Formula; Symmetry; Method; Theoretical minimum direct band gap [eV]
BaCu2Ge3O9·H2O; No. 63; DFT-HSE06; 3.78